DFT results

Q: What does r2SCAN meta-GGA give for an O vacancy (charge +1; the missing O was bonded to 3 In and 1 Ga; nearest metals In at 2.1 Å, In at 2.3 Å, Ga at 2.7 Å, In at 2.8 Å and In at 3.6 Å) in a-InGaZnO4 obtained at a quenching rate of 270 K ps⁻¹ (remark: not checked against measurements; a learned potential made the glass; it may ionize in a larger cell; this form is never the stable one in HSE06)?
A: The RMS field spread σB of the whole In, Ga and H EPR hyperfine pattern about its center of gravity is 524.8 mT, the RMS field spread σB of the whole In, Ga and H EPR hyperfine pattern about its center of gravity (largest single-nucleus contribution excluded) is 36.1 mT and the spin participation ratio (as a fraction of a cell of about 170 atoms) is 0.034.